Task: estimate the r²SCAN+rVV10 result for the reaction [C6H13S]* + MoO2Cl2 → Cl* + [C6H13S]MoO2Cl* at a full inhibitor layer of hexanethiol (bound by HexSH → C6H13S* + ½ H2; 5.9 per nm²) on clean Mo(110) surface (surface cell area 1.54 nm²) (remark: other bonds change too).
Answer: reacting Mo-S distance at the transition state 2.37 Å, reacting Mo-Cl distance at the transition state (shorter of two) 2.49 Å and reacting Mo-Cl distance at the transition state (longer of two) 2.77 Å